First-principles data

the reaction Al(iPr-amd)* → Al* + iPr-amd* on Al/Cu-terminated θ-CuAl2(101), iPr-amd: N,N'-diisopropylacetamidinate by RPBE//rev-vdW-DF2 (remark: this method puts whole depositions too far uphill) → surface reaction energy ΔE, each adsorbate in its own cell 0.71 eV
S-substituted amorphous Al$_{2}$O$_{3}$ (0.9 O/nm² replaced, initially bare surface), 1.11 nm^2 surface supercell by r2SCAN+rVV10 (remark: one patch of a glass that a learned potential made) → vacuum level offset between the modified and unmodified surfaces (modified minus unmodified), referenced to the bulk-like region of the slab 0.22 eV
hydroxyl-covered wurtzite-type ZnO(0001) bearing 5.6 bridge-bonded OH groups per square nanometer, surface Zn atom (bonded to 3 O, and to O of the adsorbate; 1.2 Å below the adsorbate-free surface's top heavy atom) beside the adsorbed product of the step O-Sn(OMe)3* + H2O → O-Sn(OH)(OMe)2* + MeOH (earlier: Sn(OMe)4 monomer binds at O-H and loses OMe as MeOH), adsorbed at an areal density of 0.92/nm² by r2SCAN+rVV10 (remark: the slab has an unscreened polarization field; the product may have lower forms) → distance from Zn to its nearest bonded O neighbour 1.97 Å, length of the longest zinc–oxygen bond 2.02 Å, zinc–oxygen bond distance to the adsorbate 2.01 Å
initially adsorbate-free Mo(100) slab with F added at an areal density of 1.3 nm⁻², recoil ejection of MoF from the surface, recoil of 7.926 eV along the outward normal given to the entire MoF group with the ligands it shares with neighbours, 9 Mo–Mo and 1 F–Mo surface bonds, Mo 1.69 Å beneath the top atom, cell area 0.79 nm², 0 K, one trajectory by r2SCAN molecular dynamics → MoF restoring force (t = 15.34 fs) 3.87 eV/Å, MoF restoring force (t = 31.83 fs) 2.86 eV/Å, MoF restoring force (t = 50.34 fs) 2.23 eV/Å, MoF restoring force (t = 73.02 fs) 1.81 eV/Å, MoF restoring force (t = 99.17 fs) 1.43 eV/Å, MoF restoring force (t = 127.81 fs) 1.16 eV/Å
α-cristobalite SiO2(101) with 4.9 single silanols per nm², band of the C-H stretch of CH2 bonded to C and N (the lower in wavenumber of 2 such; one mode per cell) at the reacting site before the step O-Hf(NEtMe)(OH)2* + H2O → O-Hf(OH)3* + HNEtMe (earlier: Hf(NEtMe)4 binds at O-H and loses NEtMe as HNEtMe, then H2O replaces the grafted group's NEtMe with OH, releasing HNEtMe (twice)), 1.6 nm² cell by r2SCAN+rVV10 (remark: not checked against measurements) → infrared band strength per cell for out-of-plane polarisation 80 km/mol
In-Ga-Zn oxide (amorphous, 1:2:1 metal atomic ratio), O atom (bonded to 2 In and 2 Ga; 3.10 Å from the defect) at interstitial H (charge +1; as a hydroxyl; nearest metals Ga at 2.3 Å, In at 2.6 Å, Ga at 2.8 Å, Ga at 2.8 Å and Ga at 2.9 Å) by r2SCAN meta-GGA (remark: not checked against measurements; a learned potential made the glass; without the cell's charged background, about 0.2 eV higher per unit of positive charge; with the core hole its sign may differ) → O 1s binding energy shift in the initial-state approximation, relative to the O mean in the pristine film 0.06 eV, initial-state O 1s core-level shift (CLS) from the same atom's binding energy in the pristine structure 0.00 eV
GaN(10$\bar{1}$0) with Ga-NH$_{2}$ and N-H surface groups, one on each top Ga and N atom, reaction N-H* + Ga(NMe2)3 → N-Ga(NMe2)2* + HNMe2 (first ligand exchange), periodic surface cell, 0.99 nm² by r2SCAN+rVV10 → Bader atomic charge Q(H) of the reacting atom in the transition-state structure 0.48 e, Bader atomic charge Q(Ga) of the reacting atom in the transition-state structure 1.74 e
antimony-doped Zn$_{2}$SnO$_{4}$ (P$_{4122}$) with Sb substituting on 3.12% of Zn sites (7.7×10²⁰ cm⁻³), periodically repeated neutral dopants, site with 4 O neighbors and point symmetry 2, r2SCAN lattice constants of the pristine host, no SOC by TASK on r2SCAN geometries (remark: the same calculation in HSE06 missed its lab check) → optical (conductivity) effective mass of electrons 0.457 mₑ, Drude plasma frequency 1.53 eV